Calculated properties

FrSnTe₃ (P-1), Pb incorporated on the Sn sublattice (PbSn), substitution level 1/6
functional: r2SCAN meta-GGA
substitutional energy: 0.3 eV

LaYPd₅Ga₂ (P4/mmm), Pb incorporated on the Ga sublattice (PbGa), substitution level 1/8
functional: SG4
remark: doubtful: it includes the strain energy of another functional's geometry
substitutional energy: 1.4 eV

Sr3Al2O6 (I4/mmm), S substituting for O (next to 2 Al), 1 in 24
functional: r2SCAN meta-GGA
substitutional energy: 4.7 eV

CsLiHgSe2 (Cmme), In substituting for Hg, 1 in 6
functional: DFT (PBEsol)
substitutional energy: 0.8 eV

AgAl₅ (P3m1), Cd incorporated on the Al sublattice (CdAl) (site 6 of 10), substitution level 1/40
functional: r2SCAN meta-GGA
substitutional energy: 0.8 eV

TaWS₂Se₂ (Pm), Cl incorporated on the Se sublattice (ClSe) (site 1 of 4), substitution level 1/8
functional: r²SCAN+D3(BJ)
substitutional energy: 0.4 eV

NbMoCN (P-6m2), Ti incorporated on the Mo sublattice (TiMo), substitution level 1/8
functional: HSE06 hybrid DFT
substitutional energy: -1.7 eV

Ir₂Pt (I4/mmm), Ni incorporated on the Pt sublattice (NiPt), substitution level 1/9
functional: SevenNet-0 (machine-learned potential)
substitutional energy: 0.2 eV

Sb3Te2 (R-3m), Se substituting for Te, 1 in 26
functional: r2SCAN meta-GGA
substitutional energy: -0.2 eV

TaMo₃S₄Se₄, N incorporated on the S sublattice (NS) (site 2 of 4) in a sheet, substitution level 1/12
functional: r2SCAN meta-GGA
substitutional energy: 1.5 eV

half-Heusler TaIrGe, Ru incorporated on the Ir sublattice (RuIr), substitution level 1/8
functional: DFT (PBEsol)
substitutional energy: 1.3 eV

MgLa₂Cu₄Si₃ (P-4m2), Hg incorporated on the Mg sublattice (HgMg), substitution level 1/4
functional: BEEF-vdW
remark: doubtful: it includes the strain energy of another functional's geometry
substitutional energy: 0.8 eV